Calculations on CsBH4S4 in Cc with r²SCAN yield a net spin moment of 0.0 μ_B/atom.
With r²SCAN, we obtain for LaRhTe in Pnma a density ρ of 8.21 g/cc, an E_hull (compound itself excluded from the hull) of 8 meV atom⁻¹, a crystal binding energy relative to isolated atoms of 5.17 eV atom⁻¹ and an electronic density of states at the Fermi level N(E_F) of 0.026 per eV per atom.
With r²SCAN+U, we obtain for FeNiSmCaO6 in Pc (remark: 4f levels left out) a calculated direct band gap of 0.41 eV.
With r²SCAN, we obtain for GeSe2O6 in P21/c a ΔH_f of -1.1 eV atom⁻¹.
Calculations on the (10-14) surface of ScZrNi2Sn2 in R3m (no spin) with r²SCAN yield a surface energy σ of 1.6 J m⁻².
Calculations on Os2Ta2Ti in I4/mmm with GGA-PBE yield a density ρ of 16.31 g/cc, an E_hull (compound itself excluded from the hull) of 22 meV atom⁻¹, a crystal binding energy relative to isolated atoms of 8.13 eV atom⁻¹ and an electronic density of states at the Fermi level N(E_F) of 0.49 per eV per atom.
With GGA-PBE, we obtain for Cr2CsNS2 in Pmm2 a mean atomic volume of 19 Å³ per atom.
With GGA-PBE, we obtain for Nb4SiSb2 in I4/mcm a mean atomic volume of 19 Å³ per atom.
With r²SCAN linear response, we obtain for NbV2O6 in P42/mnm (transition: Curie) a Curie-Weiss temperature from linear response of 480 K, a spin-wave bandwidth (linear response) of 294 meV and a linear-response spin-wave stiffness constant of 511 meV Å².
With r²SCAN, we obtain for GaNiNp in P-62m a net spin moment of 0.0 μ_B/atom.
With r²SCAN, we obtain for Cs2AgMnF6 in P42/mnm a calculated direct band gap of 0.88 eV.
With AFQMC on cohesion (with the RPA's size correction), we obtain for Cd2AsBr in P-4m2 an auxiliary-field QMC cohesive energy E_coh of 2.11 eV atom⁻¹ and a correlation share of E_coh of 46 %.
Calculations on Pd2FeMn in I4/mmm with r²SCAN yield a density ρ of 9.33 g/cc, an E_hull (compound itself excluded from the hull) of 64 meV atom⁻¹, a crystal binding energy relative to isolated atoms of 4.30 eV atom⁻¹ and an electronic density of states at the Fermi level N(E_F) of 0.52 per eV per atom.
Calculations on Cu4TlS3 in P4/mmm with r²SCAN+rVV10 yield a density ρ of 6.73 g/cc, an E_hull (compound itself excluded from the hull) of 5 meV atom⁻¹, a crystal binding energy relative to isolated atoms of 3.81 eV atom⁻¹ and an electronic density of states at the Fermi level N(E_F) of 0.44 per eV per atom.
Calculations on Ni4MgP2 in P42/mnm with r²SCAN+rVV10 yield a ΔH_f of -0.6 eV atom⁻¹.
Calculations on InBaSiF in P4/nmm with HSE06 yield a mean atomic volume of 24 Å³ per atom.
Calculations on Ni4TlS4 in Cmmm with GGA-PBE yield a mean atomic volume of 20 Å³ per atom.
Calculations on H4S3Br2 in C2 with rev-vdW-DF2 yield a ΔH_f of -0.1 eV atom⁻¹.
With r²SCAN+rVV10, we obtain for Zn4NaSb3 in R-3m a B_0 of 39 GPa.
Calculations on RbTe in Pbam with HSE06 yield a calculated electronic band gap of 1.6 eV.
Calculations on Be3Ti4Si3 in Amm2 with r²SCAN yield a ΔH_f of -0.6 eV atom⁻¹.
Calculations on Cr5CsTe2Se6 in C2/m with GGA-PBE yield a net spin moment of 1.1 μ_B/atom.
Calculations on NaCoF3 in Pnma with r²SCAN+U yield a calculated direct band gap of 3.82 eV.
With r²SCAN, we obtain for Ta5VP2 in C2 a mean atomic volume of 16 Å³ per atom.